HSE06 hybrid DFT run on Ba2VO4 (I4/mmm), +1% biaxial strain in the (100) plane finished: lowest optical phonon at the zone centre (negative if imaginary) = -141.4 cm⁻¹
r2SCAN meta-GGA run on LaScO3 (P63/mmc) finished: static dielectric constant = 18.8 [observed: LaScO3 (Pnma): static permittivity 30 (298 K)]
r2SCAN meta-GGA run on orthorhombic Ca3ZnO4 (Cmmm, no. 65) finished: formation energy = -2.74 eV/atom
PET-OMAD-S (machine-learned potential) run on CaMg2Ag4 (I4/mmm) finished: shear modulus (Hill average) = 24.65 GPa, Young's modulus (Hill average) = 65.08 GPa, elastic constant C11 = 100.8 GPa, elastic constant C12 = 54.18 GPa, elastic constant C13 = 31.54 GPa, elastic constant C33 = 107.7 GPa